1. amorphous HfO2 on amorphous SiO2, Si atom (bonded to 4 O at 1.61 to 1.66 Å; 3.8 Å from the defect's centre; 0.8 Å into the amorphous SiO2 from the interface) at interstitial O (charge 0; 1.8 Å into the amorphous HfO2 from the interface) in a stack: r²SCAN ΔSCF on HSE06 geometries (remark: atoms' shifts narrowly missed their lab check; one small model of the interface; includes a wider rearrangement of the stack; atoms move off their sites; the frozen core made Si's shifts 12% too large in test molecules) core-level Si 2p binding-energy shift (relative to the same atom without the defect) 0.16 eV
2. Si$_{3}$N$_{4}$ capped with SiO$_{2}$, Si atom (bonded to 3 N at 1.70 to 1.74 Å and 1 Br at 2.20 Å; bonded to the added Br; 2.0 Å into the amorphous Si3N4 from the interface) at a Si dangling bond (backed by three N) with added Br (charge 0; 2.6 Å into the amorphous Si3N4 from the interface) in a stack: PBEsol ΔSCF on HSE06 geometries (remark: atoms' shifts narrowly missed their lab check; one small model of the interface; the frozen core made Si's shifts 12% too large in test molecules) core-level Si 2p binding-energy shift (relative to the mean line inside the amorphous Si3N4 without the defect) 0.43 eV, initial-state part of the Si 2p shift (relative to the mean line inside the amorphous Si3N4 without the defect) 0.37 eV, final-state (screening) part of the Si 2p shift (relative to the mean line inside the amorphous Si3N4 without the defect) 0.06 eV
3. (110)Si/SiO$_{2}$ structure, Si atom (bonded to 3 Si at 2.34 to 2.38 Å and 1 Sb at 2.62 Å; bonded to the added Sb; 1.0 Å into the Si from the interface) at a Si dangling bond (backed by two O and one Si) with Sb in place of the Si (charge 0; 1.7 Å into the amorphous SiO2 from the interface) in a stack: PBEsol ΔSCF on HSE06 geometries (remark: atoms' shifts narrowly missed their lab check; one small model of the interface; the frozen core made Si's shifts 12% too large in test molecules) core-level Si 2p binding-energy shift (relative to the mean line inside the Si without the defect) -0.20 eV, initial-state part of the Si 2p shift (relative to the mean line inside the Si without the defect) -0.25 eV, final-state (screening) part of the Si 2p shift (relative to the mean line inside the Si without the defect) 0.05 eV
4. amorphous SiO$_{2}$ with an amorphous Al$_{2}$O$_{3}$ overlayer, Si atom (bonded to 4 O at 1.56 to 1.77 Å; 2.7 Å from the defect's centre; 1.2 Å into the amorphous SiO2 from the interface) at an O vacancy (charge +2; 2.9 Å into the amorphous SiO2 from the interface) in a stack: r²SCAN ΔSCF on HSE06 geometries (remark: atoms' shifts narrowly missed their lab check; one small model of the interface; the frozen core made Si's shifts 12% too large in test molecules) core-level Si 2p binding-energy shift (relative to the mean line inside the amorphous SiO2 without the defect) 1.35 eV
5. Hf$_{0.5}$Zr$_{0.5}$O$_{2}$ (orthorhombic, (100) orientation) on SiO$_{2}$ (amorphous), Si atom (bonded to 4 O at 1.59 to 1.82 Å; 2.9 Å from the defect's centre; 6.1 Å into the amorphous SiO2 from the other interface) at an O vacancy (charge +2; 4.6 Å into the amorphous SiO2 from the interface) in a stack: r²SCAN ΔSCF on HSE06 geometries (remark: atoms' shifts narrowly missed their lab check; one small model of the interface; the alloy is an ordered stand-in; atoms move off their sites; the frozen core made Si's shifts 12% too large in test molecules; not converged with the cell's size) core-level Si 2p binding-energy shift (relative to the same atom without the defect) 1.47 eV
6. SiO2 on the polar faces of 4H-SiC, Si atom (bonded to 4 C at 1.79 to 1.90 Å; bonded to the added C; 5.8 Å into the 4H-SiC from the interface at the Si face (0001) of 4H-SiC) at interstitial C (charge 0; spin moment 2 μB; 6.8 Å into the 4H-SiC from the interface at the Si face (0001) of 4H-SiC) in a stack: HSE06 ΔSCF (remark: atoms' shifts narrowly missed their lab check; one small model of the interface; the mean of any spin-split line; the frozen core made Si's shifts 12% too large in test molecules) core-level Si 2p binding-energy shift (relative to the mean line inside the 4H-SiC without the defect) -0.26 eV
7. HfO2 on Si(001), Si atom (bonded to 3 Si at 2.31 to 2.36 Å and 1 Sb at 2.62 Å; bonded to the added Sb; 2.0 Å into the Si from the interface) at a Si dangling bond (backed by two Si and one O) with Sb in place of the Si (charge 0; 0.1 Å into the Si from the interface) in a stack: HSE06 ΔSCF (remark: atoms' shifts narrowly missed their lab check; one small model of the interface; the frozen core made Si's shifts 12% too large in test molecules) core-level Si 2p binding-energy shift (relative to the mean line inside the Si without the defect) 0.00 eV
8. HfO2/SiO2 on Si0.75Ge0.25(001) strained to Si, Si atom (bonded to 1 H at 1.49 Å, 1 O at 1.68 Å, 1 Si at 2.34 Å and 1 Ge at 2.42 Å; bonded to the added H; 0.3 Å into the Si0.75Ge0.25 from the Si0.75Ge0.25/SiO2 interface at the channel's upper face) at an O vacancy with added H and OH (charge 0; 0.2 Å into the amorphous SiO2 from the Si0.75Ge0.25/SiO2 interface at the channel's upper face) in a stack: PBEsol ΔSCF on HSE06 geometries (remark: atoms' shifts narrowly missed their lab check; one small model of the interface; the alloy is an ordered stand-in; the frozen core made Si's shifts 12% too large in test molecules) core-level Si 2p binding-energy shift (relative to the same atom without the defect) -0.68 eV, initial-state part of the Si 2p shift (relative to the same atom without the defect) -0.48 eV, final-state (screening) part of the Si 2p shift (relative to the same atom without the defect) -0.20 eV